Calculated properties

compound  space group  system  theory  remark  formation energy with Fermi level at valence band top (charge +2) [eV]  formation energy with Fermi level at valence band top (charge +1) [eV]  formation energy with Fermi level at valence band top (charge 0) [eV]  formation energy with Fermi level at valence band top (charge -1) [eV]  formation energy with Fermi level at valence band top (charge -2) [eV]  formation energy with Fermi level in mid gap [eV]
GaAl7N8  Cm  vanadium (V, which isn't a vacancy) on Ga's site, an ordered alloy, in the growth that favours it most, with chemical potentials relative to the elements of -1.68 eV for V and -0.27 eV for Ga  r2SCAN with HSE06 band edges  not checked against measurements  -2.73  -1.03  1.53  6.29  11.89  1.53